DFT results

With DFT (r2SCAN), we obtain for Sb migration by the interstitial mechanism in Mo2N in I41/amd a Bader charge on Sb in the most stable configuration of -0.28 e, a Sb magnetic moment in the lowest-energy configuration of 0 μB, a ground-state relaxation volume of 27.8 Å^3, a nearest antimony-molybdenum separation in the lowest-energy state of 2.44 Å and a nearest antimony-nitrogen separation in the lowest-energy state of 2.84 Å. With DFT (r2SCAN), we obtain for the Sb<sub>Co</sub> defect in cobalt disilicide (CoSi<sub>2</sub>) in Fm-3m a Bader charge on Sb of -0.63 e, a μ(Sb) of 0 μB, a V<sub>rel</sub> of 20.5 Å^3 and a shortest Sb-Si interatomic distance of 2.63 Å.